Computed values

r2SCAN with HSE06 band edges gives F6Na2RbTm (#146) (remark: only lower bounds) a p-type doping limit above the VBM of 1.07 eV.
r2SCAN with HSE06 band edges predicts that GeHf3O8 (#121) has a p-type doping limit above the VBM of 1.56 eV and an E_C − E_F at the n-type dopability limit of 2.05 eV.
r2SCAN with HSE06 band edges gives La2AgP2O (C2/m) a p-type doping limit above the VBM of -0.48 eV and an E_C − E_F at the n-type dopability limit of -0.18 eV.
r2SCAN with HSE06 band edges gives t-O2Zr a p-type doping limit above the VBM of 1.96 eV.
r2SCAN with HSE06 band edges predicts that Al2GeSe (#122) has a p-type doping limit above the VBM of 0.37 eV and an E_C − E_F at the n-type dopability limit of 0.27 eV.
r2SCAN with HSE06 band edges gives Cu3AsS4 (I-42m) a p-type doping limit above the VBM of -1.16 eV and an E_C − E_F at the n-type dopability limit of 0.18 eV.
r2SCAN with HSE06 band edges gives KO2Tl (#166) a p-type doping limit above the VBM of 1.02 eV and an E_C − E_F at the n-type dopability limit of -0.89 eV.
r2SCAN with HSE06 band edges predicts that BeTe (#216) has a p-type doping limit above the VBM of -0.98 eV and an E_C − E_F at the n-type dopability limit of 0.62 eV.
r2SCAN with HSE06 band edges gives GaIn3O6 (#206) a p-type doping limit above the VBM of 0.99 eV and an E_C − E_F at the n-type dopability limit of -1.64 eV.
r2SCAN with HSE06 band edges gives AlSiO3 (P-31m) a p-type doping limit above the VBM of 1.76 eV and an E_C − E_F at the n-type dopability limit of 2.44 eV.
r2SCAN+rVV10 with HSE06 band edges gives Mg2Sn2As3P (C2) a p-type doping limit above the VBM of 0.48 eV and an E_C − E_F at the n-type dopability limit of -0.08 eV.
r2SCAN with HSE06 band edges gives Ba2ZnMoO6 (Fm-3m) (remark: only lower bounds) a p-type doping limit above the VBM of 1.99 eV and an E_C − E_F at the n-type dopability limit of -0.10 eV.
r2SCAN with HSE06 band edges predicts that HfSiO4 (I41/amd) has a p-type doping limit above the VBM of 0.90 eV and an E_C − E_F at the n-type dopability limit of 0.98 eV.
r2SCAN+rVV10 with HSE06 band edges gives defect chalcopyrite CdAl2Te4 (I-4) a p-type doping limit above the VBM of 0.47 eV and an E_C − E_F at the n-type dopability limit of 0.56 eV.
r2SCAN with HSE06 band edges gives monoclinic BaBiO3 (C2/m) a p-type doping limit above the VBM of 0.45 eV.
r2SCAN+rVV10 with HSE06 band edges predicts that Ag2CdSnS4 (Pc) has a p-type doping limit above the VBM of 0.53 eV and an E_C − E_F at the n-type dopability limit of 0.26 eV.
r2SCAN with HSE06 band edges predicts that BaAl(BO3)F2 (P-62c) (remark: only lower bounds) has a p-type doping limit above the VBM of 2.20 eV and an E_C − E_F at the n-type dopability limit of 1.90 eV.
r2SCAN with HSE06 band edges gives Ba2O6PtZr (#225) (remark: only lower bounds) a p-type doping limit above the VBM of -0.33 eV and an E_C − E_F at the n-type dopability limit of 1.02 eV.
r2SCAN with HSE06 band edges predicts that AlGaO3 (#155) has a p-type doping limit above the VBM of 1.05 eV and an E_C − E_F at the n-type dopability limit of 0.94 eV.
r2SCAN with HSE06 band edges predicts that FLuO3Se (#11) has a p-type doping limit above the VBM of 0.71 eV and an E_C − E_F at the n-type dopability limit of 2.25 eV.
r2SCAN+rVV10 with HSE06 band edges gives chalcopyrite CdP2Sn (#122) a p-type doping limit above the VBM of 0.12 eV and an E_C − E_F at the n-type dopability limit of -0.30 eV.
r2SCAN with HSE06 band edges gives BaN2Si (#64) a p-type doping limit above the VBM of 0.09 eV and an E_C − E_F at the n-type dopability limit of 0.67 eV.
r2SCAN with HSE06 band edges gives RbZn4(BO3)3 (P2/c) (remark: only lower bounds) a p-type doping limit above the VBM of 0.79 eV and an E_C − E_F at the n-type dopability limit of 0.22 eV.
r2SCAN+rVV10 with HSE06 band edges gives AgCuSiTe4Zn (#82) (remark: only lower bounds) a p-type doping limit above the VBM of -0.08 eV and an E_C − E_F at the n-type dopability limit of 0.75 eV.
r2SCAN with HSE06 band edges predicts that icosahedral boron arsenide (AsB6) has a p-type doping limit above the VBM of -0.89 eV and an E_C − E_F at the n-type dopability limit of 0.14 eV.
r2SCAN with HSE06 band edges predicts that orthorhombic N5Ta3 has a p-type doping limit above the VBM of 1.38 eV and an E_C − E_F at the n-type dopability limit of -0.60 eV.
r2SCAN with HSE06 band edges gives grossular (Al2Ca3O12Si3) (remark: only lower bounds) a p-type doping limit above the VBM of 0.92 eV and an E_C − E_F at the n-type dopability limit of 1.39 eV.
r2SCAN with HSE06 band edges gives Ge2In6O9Pt (#225) a p-type doping limit above the VBM of 0.78 eV and an E_C − E_F at the n-type dopability limit of -0.09 eV.
r2SCAN with HSE06 band edges gives NaLaGa4S8 (Fddd) a p-type doping limit above the VBM of 0.97 eV and an E_C − E_F at the n-type dopability limit of 0.46 eV.
r2SCAN+rVV10 with HSE06 band edges predicts that orthorhombic Sb2Se3 (#62) has a p-type doping limit above the VBM of 0.09 eV and an E_C − E_F at the n-type dopability limit of 0.33 eV.
r2SCAN with HSE06 band edges gives Ca2O4Pd (#55) (remark: only lower bounds) a p-type doping limit above the VBM of 0.65 eV and an E_C − E_F at the n-type dopability limit of 0.07 eV.
r2SCAN with HSE06 band edges gives F8Sc2Sr (#12) (remark: only lower bounds) a p-type doping limit above the VBM of 0.85 eV and an E_C − E_F at the n-type dopability limit of 0.08 eV.